| crystal | method | net charge of the adsorbed species by Bader analysis [e] | change in work function due to adsorption of one adsorbate per 0.93 nm² [eV] | top harmonic vibrational frequency of the adsorbed species [cm-1] |
|---|---|---|---|---|
| Ru(10-11) with adsorbed cyclo-C(CCH₃)CHCH(O)CHCH | rev-vdW-DF2 | -1.14 | -0.95 | 3066 |